Computed values

HSE06 hybrid DFT predicts that Eu5Si3O12F (P-1) has a computed band gap of 0.10 eV.